{"compound": "L12 Fe3Ni", "space_group": "Pm-3m", "system": "(111) surface, 8.1 Å film", "method": "revPBE", "magnetic moment [μB/atom]": 2.02}
{"compound": "Ni3Cl5Br", "space_group": "#8", "system": "2D sheet, 2L", "method": "rev-vdW-DF2", "magnetic moment [μB/atom]": 0.67}
{"compound": "(010)-oriented β-iron monoboride surface", "space_group": "#62", "system": "film thickness 5.9 Å", "method": "DFT (PBE)", "magnetic moment [μB/atom]": 0.70}
{"compound": "TiNiTaCo6Al3", "space_group": "#25", "method": "DFT-LDA", "magnetic moment [μB/atom]": 0.25}
{"compound": "rubidium molybdenum selenide Rb4MoSe4", "space_group": "#215", "method": "HSE06@PBE", "magnetic moment [μB/atom]": 0.22}
{"compound": "Ni-Fe compound NiFe", "space_group": "#12", "system": "(100) surface plane, film thickness 8.2 Å", "method": "DFT (PBE)", "magnetic moment [μB/atom]": 1.69}
{"compound": "Mn-Fe-Ni compound MnFeNi2", "space_group": "#47", "method": "optB88-vdW", "magnetic moment [μB/atom]": 1.85}
{"compound": "Ti-Au-Ag compound TiAuAg2", "space_group": "#123", "method": "DFT (PBEsol)", "magnetic moment [μB/atom]": 0.25}